At the r2SCAN level, La5Ir2Sn2 [Cmce] shows a plasma energy ħω_p of 2.15 eV, an rms Fermi velocity ⟨v_F²⟩^(1/2) of 2.62 ×10⁵ m/s, a ρ0λ product of 30.9 ×10⁻¹⁶ Ω m², a smallest principal plasma frequency of 1.74 eV, a Drude plasma energy (maximum over directions) of 2.69 eV and a product of bulk resistivity and mean free path (ρ0λ) along the optimal axis of 21.9 ×10⁻¹⁶ Ω m².
According to r2SCAN, CaLa5Ir4 [C2/m] has an Im ε_inter at ħω = 0.5 eV of 57, an Im ε_inter at ħω = 0.75 eV of 43, an Im ε_inter at ħω = 1 eV of 28, an Im ε_inter at ħω = 1.25 eV of 19, an Im ε_inter at ħω = 1.5 eV of 14 and an Im ε_inter at ħω = 2 eV of 17.
According to r2SCAN+U, Np2AmO6 [P-3m1] has a cell volume per atom of 13 Å³ per atom.
At the r2SCAN level, Na4U3HfN8 [R-3m] shows an electron band mass of 20.00 m₀.
At the r2SCAN+U level, Rb2MnF6 [P63mc] shows an E_VBM − E_VBM(opposite spin) of 0.22 eV and a fully spin-polarised energy range at the bottom of the conduction band of 0.66 eV.
At the r2SCAN level, BaCu3P3 [Pm-3n] shows an Im ε_inter at ħω = 3 eV of 3.4 and an Im ε_inter at ħω = 5 eV of 7.9.
At the r2SCAN level, Pd2Ag3Au4 [C2/m] shows a number of electrons in occupied 4d states per Pd atom of 9.5, a palladium 4d band centre (filled states only, Fermi level at zero) of -2.12 eV, a number of electrons in occupied 4d states per Ag atom of 9.9, a silver 4d band centre (filled states only, Fermi level at zero) of -4.47 eV, a number of electrons in occupied 5d states per Au atom of 9.8 and a gold 5d band centre (filled states only, Fermi level at zero) of -4.18 eV.
At the r2SCAN+rVV10 level, C22H8F8 [P-1] shows an energy spacing of the two uppermost valence bands of 0.31 eV.